DFT results

According to HSE12s, Sc₂FeAg in P4/mmm has a density of states within about 0.2 eV of the Fermi energy of 0.382 states/eV per atom and an average v_F of 6.067 10⁵ m/s.
At the rev-vdW-DF2 level, ordered Ga₀.₆₂₅Al₀.₃₇₅Se₀.₈₇₅S₀.₁₂₅ in P3m1 (+1.5% shear strain between [11-20] and [0001]) shows a directionally averaged hole effective mass (harmonic mean) of 0.343 m₀, an E_strain of 0.148 meV atom⁻¹ and a shearing stress of 0.131 GPa.
At the PET-OMat-S (machine-learned potential) level, La₃CuPbSe₇ in P6₃ shows a bulk modulus B_0 of 43 GPa.
According to MACE-MPA-0 (machine-learned potential), Pb₅Mg₂Se₂Te₅ in R3m has a volume of 31 Å³ per atom.
According to r²SCAN, Hf₂CrMn in Fm3̄m has a D_calc of 11.54 g/cm³, a mean distance to the closest neighbouring atom of 2.789 Å, an a of 6.440 Å and a ⟨d⟩ from the Hf site to its 8 NNs of 2.789 Å.
At the r²SCAN level, Au2SiSe3 in Cmc21 shows a directionally averaged hole effective mass (harmonic mean) of 0.786 m₀ and a median of the optical transition energies of 5.020 eV.
According to r2SCAN+D3(BJ), α-O in C2/m (+2% uniaxial strain along [010], other dimensions held) (remark: doubtful: a control may not isolate what it is meant to, or may not be quite as described) has an E_strain of 1.344 meV atom⁻¹ and a σ (uniaxial, tension positive) of 0.041 GPa.
At the r²SCAN level, Sn5Ge4Si in Cm shows an a of 14.24 Å, a unit cell dimension b of 4.318 Å, a c-axis lattice parameter of 10.56 Å, a D_calc of 5.340 g/cm³, a mean distance to the closest neighbouring atom of 2.557 Å and a lattice angle β of the conventional cell of 119.1 deg.